Simulation summary

Task: estimate the a collision-limit estimate on r2SCAN-D4//PBE0-D3(BJ) result for the gas-phase reaction GaMe2(NC4H8) → GaMe2 + NC4H8 (NC4H8: pyrrolidino) (remark: not checked against measurements).
Answer: log10 of an upper bound on the high-pressure rate constant in s⁻¹ at 200 °C -14.1, log10 of an upper bound on the high-pressure rate constant in s⁻¹ at 300 °C -8.3 and log10 of an upper bound on the high-pressure rate constant in s⁻¹ at 400 °C -4.1

Q: What does a collision-limit estimate on CCSD(T)//PBE0-D3(BJ) give for the gas-phase reaction TaCl5(NMe3) → TaCl5 + NMe3 (remark: not checked against measurements)?
A: The log10 of an upper bound on the high-pressure rate constant in s⁻¹ at 200 °C is 6.4, the log10 of an upper bound on the high-pressure rate constant in s⁻¹ at 300 °C is 8.5 and the log10 of an upper bound on the high-pressure rate constant in s⁻¹ at 400 °C is 9.9.

Task: estimate the a collision-limit estimate on CCSD(T)//PBE0-D3(BJ) result for the gas-phase reaction [Ge(NMe2)2]2 → 2 Ge(NMe2)2 (remark: not checked against measurements).
Answer: log10 of an upper bound on the high-pressure rate constant in s⁻¹ at 200 °C 10.3, log10 of an upper bound on the high-pressure rate constant in s⁻¹ at 300 °C 11.9 and log10 of an upper bound on the high-pressure rate constant in s⁻¹ at 400 °C 13.1

Q: What does a collision-limit estimate on PBE0-D3(BJ) give for the gas-phase reaction CaCp2 → CaCp + Cp (remark: not checked against measurements)?
A: The log10 of an upper bound on the high-pressure rate constant in s⁻¹ at 200 °C is -22.8, the log10 of an upper bound on the high-pressure rate constant in s⁻¹ at 300 °C is -15.4 and the log10 of an upper bound on the high-pressure rate constant in s⁻¹ at 400 °C is -10.2.

Q: What does a collision-limit estimate on ωB97M-V//PBE0-D3(BJ) give for the gas-phase reaction Zr(NMe2)2 → Zr(NMe2) + NMe2 (remark: not checked against measurements; spin-contaminated; a ground state's spin is unsure)?
A: The log10 of an upper bound on the high-pressure rate constant in s⁻¹ at 200 °C is -21.0, the log10 of an upper bound on the high-pressure rate constant in s⁻¹ at 300 °C is -13.9 and the log10 of an upper bound on the high-pressure rate constant in s⁻¹ at 400 °C is -9.0.

Q: What does a collision-limit estimate on CCSD(T)//PBE0-D3(BJ) give for the gas-phase reaction Fe(CO)4(CNMe) → Fe(CO)4 + CNMe (CNMe: methyl isocyanide) (remark: not checked against measurements; a ground state's spin is unsure; a large T1 diagnostic)?
A: The log10 of an upper bound on the high-pressure rate constant in s⁻¹ at 200 °C is -4.7, the log10 of an upper bound on the high-pressure rate constant in s⁻¹ at 300 °C is -0.5 and the log10 of an upper bound on the high-pressure rate constant in s⁻¹ at 400 °C is 2.4.

Task: estimate the a collision-limit estimate on ωB97M(2)//PBE0-D3(BJ) result for the gas-phase reaction NbCl4 → NbCl3 + Cl (remark: not checked against measurements).
Answer: log10 of an upper bound on the high-pressure rate constant in s⁻¹ at 200 °C -26.8, log10 of an upper bound on the high-pressure rate constant in s⁻¹ at 300 °C -19.1 and log10 of an upper bound on the high-pressure rate constant in s⁻¹ at 400 °C -13.7

Q: What does a collision-limit estimate on PBE0-D3(BJ) give for the gas-phase reaction Ti(NCO)(NMe2)3 → Ti(NMe2)3 + NCO (remark: not checked against measurements)?
A: The log10 of an upper bound on the high-pressure rate constant in s⁻¹ at 200 °C is -33.6, the log10 of an upper bound on the high-pressure rate constant in s⁻¹ at 300 °C is -24.4 and the log10 of an upper bound on the high-pressure rate constant in s⁻¹ at 400 °C is -18.0.

Q: What does a collision-limit estimate on PBE0-D3(BJ) give for the gas-phase reaction W(CO)5(N2) → W(CO)5 + N2 (remark: not checked against measurements)?
A: The log10 of an upper bound on the high-pressure rate constant in s⁻¹ at 200 °C is 6.1, the log10 of an upper bound on the high-pressure rate constant in s⁻¹ at 300 °C is 8.1 and the log10 of an upper bound on the high-pressure rate constant in s⁻¹ at 400 °C is 9.5.

Q: What does a collision-limit estimate on ωB97M-V//PBE0-D3(BJ) give for the gas-phase reaction CI2 → CI + I (remark: not checked against measurements)?
A: The log10 of an upper bound on the high-pressure rate constant in s⁻¹ at 200 °C is -4.6, the log10 of an upper bound on the high-pressure rate constant in s⁻¹ at 300 °C is -1.0 and the log10 of an upper bound on the high-pressure rate constant in s⁻¹ at 400 °C is 1.5.

Q: What does a collision-limit estimate on PBE0-D3(BJ) give for the gas-phase reaction Mg(triaz)2 → Mg(triaz) + triaz (triaz: 1,3-diisopropyltriazenido) (remark: not checked against measurements)?
A: The log10 of an upper bound on the high-pressure rate constant in s⁻¹ at 200 °C is -23.6, the log10 of an upper bound on the high-pressure rate constant in s⁻¹ at 300 °C is -15.8 and the log10 of an upper bound on the high-pressure rate constant in s⁻¹ at 400 °C is -10.2.

Q: What does a collision-limit estimate on ωB97M(2)//PBE0-D3(BJ) give for the gas-phase reaction GeF4 → GeF3 + F (remark: not checked against measurements)?
A: The log10 of an upper bound on the high-pressure rate constant in s⁻¹ at 200 °C is -38.9, the log10 of an upper bound on the high-pressure rate constant in s⁻¹ at 300 °C is -28.9 and the log10 of an upper bound on the high-pressure rate constant in s⁻¹ at 400 °C is -22.0.